gaseous Si(NMe2)2(NEtMe), name: bis(dimethylamido)(ethylmethylamido)silicon by binary-encounter-Bethe (BEB) theory on Hartree-Fock orbitals with an ωB97M-V threshold (remark: not checked against measurements) → peak total electron-impact ionization cross section 28.8 Å², electron energy at the peak of the ionization cross section 75 eV
gaseous MoCl3I, name: trichloroiodomolybdenum by binary-encounter-Bethe (BEB) theory on Hartree-Fock orbitals with an ωB97M-V threshold (remark: not checked against measurements; its ionization threshold is unsure; Hartree-Fock's electronic state may differ from DFT's) → peak total electron-impact ionization cross section 17.7 Å², electron energy at the peak of the ionization cross section 68 eV
gaseous HCNH, name: iminomethyl radical by binary-encounter-Bethe (BEB) theory on Hartree-Fock orbitals with an ωB97M-V threshold → peak total electron-impact ionization cross section 4.27 Å²
gaseous ScH2, name: scandium dihydride by binary-encounter-Bethe (BEB) theory on Hartree-Fock orbitals with an ωB97M-V threshold (remark: not checked against measurements; Hartree-Fock's electronic state may differ from DFT's) → peak total electron-impact ionization cross section 5.75 Å², electron energy at the peak of the ionization cross section 54 eV
gaseous Cl2O, name: dichlorine monoxide by binary-encounter-Bethe (BEB) theory on Hartree-Fock orbitals with an ωB97M-V threshold → peak total electron-impact ionization cross section 7.38 Å²
gaseous Nb(NtBu)H, name: (tert-butylimido)hydridoniobium by binary-encounter-Bethe (BEB) theory on Hartree-Fock orbitals with an ωB97M-V threshold (remark: not checked against measurements; Hartree-Fock's electronic state may differ from DFT's) → peak total electron-impact ionization cross section 18.8 Å², electron energy at the peak of the ionization cross section 70 eV
gaseous MnOF2, name: difluorooxomanganese by binary-encounter-Bethe (BEB) theory on Hartree-Fock orbitals with an ωB97M-V threshold (remark: not checked against measurements; its ionization threshold is unsure; Hartree-Fock's electronic state may differ from DFT's) → peak total electron-impact ionization cross section 5.69 Å², electron energy at the peak of the ionization cross section 124 eV
gaseous InH3(AsH3), name: (arsine)trihydridoindium by binary-encounter-Bethe (BEB) theory on Hartree-Fock orbitals with an ωB97M-V threshold (remark: not checked against measurements) → peak total electron-impact ionization cross section 10.5 Å², electron energy at the peak of the ionization cross section 64 eV
gaseous HfOI, name: iodooxohafnium by binary-encounter-Bethe (BEB) theory on Hartree-Fock orbitals with an ωB97M-V threshold (remark: not checked against measurements; Hartree-Fock's electronic state may differ from DFT's) → peak total electron-impact ionization cross section 11.0 Å², electron energy at the peak of the ionization cross section 61 eV
gaseous Sn(NEtMe)4, name: tetrakis(ethylmethylamido)tin by binary-encounter-Bethe (BEB) theory on Hartree-Fock orbitals with an ωB97M-V threshold (remark: not checked against measurements) → peak total electron-impact ionization cross section 44.3 Å², electron energy at the peak of the ionization cross section 76 eV
gaseous Zr(SH)3, name: tris(sulfanyl)zirconium by binary-encounter-Bethe (BEB) theory on Hartree-Fock orbitals with an ωB97M-V threshold (remark: not checked against measurements; Hartree-Fock's electronic state may differ from DFT's) → peak total electron-impact ionization cross section 16.3 Å², electron energy at the peak of the ionization cross section 62 eV
gaseous GeCl3(NC4H8), name: trichloro(pyrrolidino)germane by binary-encounter-Bethe (BEB) theory on Hartree-Fock orbitals with an ωB97M-V threshold (remark: not checked against measurements) → peak total electron-impact ionization cross section 22.9 Å², electron energy at the peak of the ionization cross section 74 eV